At the r2SCAN+rVV10 level, cerium-doped HfO$_2$ in the polar Pca2_1 phase, Ce on 12.5% of cation sites (ε$_{biax}$ = 0%, (001) film, one Hf$_{28}$Ce$_4$O$_{64}$ SQS, monodomain, axes: 1 long, 3 along P (P = 0 in fluorite)) (remark: not checked against measurements) shows an elastic modulus C11 of 375 GPa, an elastic modulus C22 of 397 GPa, an elastic modulus C33 of 389 GPa, an elastic modulus C23 of 139 GPa, an elastic modulus C13 of 122 GPa and an elastic modulus C12 of 152 GPa.

At the DFT-LDA level, wurtzite AlN with B on 12.5% of the cation sites and La on 12.5% of the cation sites (stress-free, one quasi-random Al36B6La6N48 cell, single domain) (remark: not checked against measurements) shows an elastic modulus C11 of 188 GPa, an elastic modulus C12 of 80 GPa, an elastic modulus C13 of 110 GPa, an elastic modulus C33 of 280 GPa and an elastic modulus C44 of 74 GPa.

According to GGA-PBEsol, wurtzite-structure AlN containing 16.7 at.% calcium and 16.7 at.% titanium relative to total cations ((0001) film, -2% epitaxial strain, one Al$_{32}$Ca$_8$Ti$_8$N$_{48}$ SQS supercell, single-domain state) (remark: not checked against measurements) has an elastic modulus C11 of 287 GPa, an elastic modulus C12 of 144 GPa, an elastic modulus C13 of 119 GPa, an elastic modulus C33 of 263 GPa and an elastic modulus C44 of 68 GPa.

At the DFT-LDA level, wurtzite-structure AlN containing 8.33 at.% magnesium and 8.33 at.% germanium relative to total cations (zero stress, one Al$_{40}$Mg$_4$Ge$_4$N$_{48}$ special quasirandom structure (SQS), single-domain) (remark: not checked against measurements) shows an elastic modulus C11 of 373 GPa, an elastic modulus C12 of 137 GPa, an elastic modulus C13 of 109 GPa, an elastic modulus C33 of 348 GPa and an elastic modulus C44 of 108 GPa.